The reaction Hf(NMe2)4 → C8H23HfN4* + H* (by C-H scission; Hf(NMe2)4 = tetrakis(dimethylamido)hafnium) at a full inhibitor layer of trimethoxy(phenyl)silane (bound by SiPh(OMe)3 → SiC9H13O3* + ½ H2; 1.3 per nm²) on clean (110) facet of W (simulation cell cross-section 1.48 nm²) was studied in rev-vdW-DF2//r²SCAN+rVV10 (remark: not checked against measurements; other bonds change too), where its reaction energy before product desorption, relative to the separated reactants equals -1.37 eV.
Within transition-state theory on r²SCAN+rVV10, the reaction Cu(acac)2 → Cu(acac)* + acac* (dissociative adsorption) on unpassivated Rh(111) surface (periodic surface cell, 0.99 nm²) (remark: this method missed its lab check on barriers; a higher saddle may lie on the way; crowded by its periodic images; r2SCAN+rVV10's magnetism here may be an artefact; the saddle covers only a later part of the step) is found to have a log10 k (s⁻¹) for barrier crossing from the initial state of the path, 100 °C of 5.2, a log10 k (s⁻¹) for barrier crossing from the initial state of the path, 200 °C of 6.8, a log10 k (s⁻¹) for barrier crossing from the initial state of the path, 300 °C of 7.9 and a log10 k (s⁻¹) for barrier crossing from the initial state of the path, 400 °C of 8.6.
Within HSE06-D3(BJ)//r²SCAN+rVV10, the reaction Ga* + 3 F* + 2 NMe3(g) → Ga vacancy + GaF3(NMe3)2(g) at a top Ga atom (originally bonded to 3 F and 2 O) on fluorinated β-Ga2O3 (010) surface with an F coverage of 11.6 nm⁻² (1.37 nm^2 surface supercell) (remark: not checked against measurements; the surface is metastable, as it has a lower form) is found to have a ΔE_overall per atom removed of 1.50 eV.
A complex of C replacing Si and a missing O atom in α-quartz SiO2 in #154 (most stable configuration of each charge state) was studied in r²SCAN (remark: depends on the cell's size; not checked against measurements), where its relaxation volume at charge -2, Fermi level at the top of the valence band equals -5.5 Å3, its relaxation volume for q = -2, E_F at the CBM equals -35.3 Å3, its dE_f/dε_∥ ((001) biaxial strain, tension positive, charge state -2, E_F = E_VBM) equals -8 meV/%, its strain derivative of the defect formation energy for uniaxial stress along [100] (tensile strain positive), charge state -2, E_F at the VBM, minimum over defect orientations equals -53 meV/% and its max. dE_f/dε over orientations (uniaxial stress ∥ [100], tensile ε > 0, q = -2, E_F = E_VBM) equals 49 meV/%.
Within PW6B95-D3(BJ)//ωB97X-D3(BJ), CuCl + CH3OH → CuH(CH3O)Cl (gas phase, oxidative addition) (remark: the same calculation in ωB97M-V missed its lab check on transition metals' reaction enthalpies; a species has a lower, rearranged form; a species is a high-lying triplet, not what would really form) is found to have an enthalpy change from reactants to products at 298 K of 204.4 kJ mol⁻¹.
Within r²SCAN+rVV10, Ir_5 cluster supported on a MoTe2 monolayer (lowest-lying isomer found, unreacted with the support) (remark: this method missed its lab check) is found to have an energy released per atom when isolated adatoms aggregate into the cluster (positive if exothermic) of 1.30 eV, a formation energy per atom relative to the bulk metal of 2.84 eV and an average binding energy per atom of the supported cluster, free-atom reference (positive = bound) of 4.74 eV.
Within r²SCAN+rVV10, a vacuum-separated HfO2 (111) slab containing 8 cation layers and constructed from the monoclinic structure (space group P21/c) (in-plane cell optimized, areas taken as A_0 (as cut), no surface passivation) (remark: this method missed its lab check) is found to have a cation layer 1–2 spacing change vs. bulk (layer 1 at surface, avg. of both sides) of 0.4 %, a cation layer 2–3 spacing change vs. bulk (layer 1 at surface, avg. of both sides) of 0.8 %, a cation layer 3–4 spacing change vs. bulk (layer 1 at surface, avg. of both sides) of 0.8 % and a cation layer 4–5 spacing change vs. bulk (layer 1 at surface, avg. of both sides) of 0.7 %.
Within HSE06 + one-dimensional multiphonon theory, a complex of F replacing C and a missing Si atom in 4H-SiC (hexagonal (h) Si site and quasicubic (k) C site, spin moment 2 μB (q = +1) and 1 μB (q = 0), metastable at q = 0) (remark: the carrier changes its orbital on the way; other routes probably dominate; such values missed their lab check badly, and real capture can be far faster) is found to have a hole capture cross section by direct multiphonon emission at 300 K for the defect in charge state 0 of 2.1e-23 cm², a hole capture cross section by direct multiphonon emission at 150 K for the defect in charge state 0 of 1.4e-23 cm², a hole capture cross section by direct multiphonon emission at 450 K for the defect in charge state 0 of 5.6e-23 cm², a C_p (300 K, direct multiphonon capture, defect charge q = 0 before capture) of 1.9e-16 cm³/s and an E_a(σ_p) near 300 K, q = 0 before capture of 0.04 eV.
the product complex of the gas-phase protolysis CoCp(CO)2 + HCl → CoCl(CO)2 + CpH (singlet) was studied in ωB97X-D3(BJ), where its separation of the hydrogen and carbon atoms between which the reaction forms a bond equals 1.10 Å and its hydrogen-carbon bond order from Mayer analysis for the bond that the reaction forms equals 0.94.
Within RPBE//rev-vdW-DF2, the TiBr2(a) + H(a) → TiBr(a) + HBr(a) step on the Si termination of TiSi(210) (axis lengths b < c < a) (remark: this method puts whole depositions too far uphill) is found to have a reaction energy at infinite separation of the adsorbed species of 2.12 eV.
Within PBEsol + dilute-defect thermodynamics, ZrSi in #63 (Si excess of 0.2 at.%) (remark: the same calculation in r2SCAN missed its lab check on diffusion in compounds; a lower path may exist) is found to have a c-axis effective activation energy for diffusion mediated by Zr vacancies at 300 °C, E_f + E_m of 4.33 eV, an E_a = E_f + E_m for diffusion along [001] mediated by Si antisite-vacancy pairs at 300 °C, effective value of 3.48 eV and a c-axis effective activation energy for diffusion mediated by Zr interstitials at 300 °C, E_f + E_m of 10.62 eV.
gaseous Rh(EtCp)(CO) (name: carbonyl(ethylcyclopentadienyl)rhodium) was studied in B2GP-PLYP-D3(BJ)//ωB97X-D3(BJ) (remark: not checked against measurements; a ground state's spin is unsure), where its vertical ionization potential equals 6.85 eV, its adiabatic ionisation potential (AIP) equals 6.71 eV, its EA (vertical) equals 1.26 eV and its adiabatic EA equals 1.55 eV.
gaseous BCl3(NH3) (name: amminetrichloroboron) was studied in binary-encounter-Bethe (BEB) theory on Hartree-Fock orbitals with an ωB97M-V threshold (remark: not checked against measurements), where its maximum total electron ionization cross section σ_max equals 14.1 Å² and its peak position of the electron-impact ionization cross section equals 72 eV.
O at an interstitial site in ZB GaAs (each chemical potential set to the energy per atom of the pure element) was studied in rev-vdW-DF2 with HSE06 band edges (remark: a lower state may be missing; not checked against measurements), where its midgap formation energy equals -0.87 eV and its preferred defect charge q with the electron chemical potential at mid-gap equals 0.00 e.
Within harmonic transition-state theory on RPBE//rev-vdW-DF2, the reaction Co(Cp)* → Co* + (Cp)* on Al/Co-terminated CoAl(110) (remark: may include the slab's own magnetism; the program warned about an electronic state; a much lower path may exist; DFT didn't follow the whole path) is found to have a log10 of the backward rate constant in site⁻¹ s⁻¹ at 300 °C and unit coverages of 9.0.
Within r²SCAN+rVV10, HfI4 adsorbed on a-Si3N4 surface bearing 4.3 NH2 groups and 4.3 NH groups per nm² (simulation cell cross-section 1.16 nm²) (remark: includes a surface proton's move; one patch of a glass that a learned potential made; the slab has a lower form) is found to have a dipole moment change per cell upon adsorption (positive end outward = positive) of -1.30 e Å, a ZPE correction to E_ads of 0.07 eV and a harmonic-limit adsorption entropy at 250 °C, 1 bar of -205 J/(mol K).